First-principles data

Formula  Symmetry  Case  Functional  Remark  ΔE_sub [eV]
Ag₂TcBr₆  -  Mg_Ag in a sheet, on 1 of 8 sublattice sites  PET-OMAD-S (machine-learned potential)  -  -3.35
VPt₃S₈  P3̄m1  Nb_Pt (site 1 of 2), on 1 of 9 sublattice sites  vdW-DF-cx  doubtful: it includes the strain energy of another functional's geometry  -0.86
IrPtSi  F4̄3m  Ge_Si, on 1 of 8 sublattice sites  GGA-PBEsol  -  1.35
full-Heusler MnRu₂Sb  -  Sc_Mn, on 1 of 8 sublattice sites  GGA-PBEsol  -  -2.19
ZnTe  F4̄3m  Rh_Zn, on 1 of 16 sublattice sites  r²SCAN+rVV10  -  2.00
BaAg₂Sn₂  I4/mmm  La_Ba, on 1 of 5 sublattice sites  PET-MAD-S 1.6 (machine-learned potential)  -  0.05
PtSbTe  P2₁3  Sn_Pt, on 1 of 8 sublattice sites  r²SCAN  -  1.73
InTe  Fm3̄m  I_Te, on 1 of 16 sublattice sites  r²SCAN+D4  doubtful: it includes the strain energy of another functional's geometry  0.05